Computed values

DD-PBE0 on HSE06 geometries run on α-quartz SiO2 (space group P3221), O–O defect pair (O_i–O_i), spin-1/2 center with charge +1 and roughly C2 symmetry finished: integrated spin density summed over all O sites = 1.00 electrons, integrated spin density summed over all Si sites = 0.00 electrons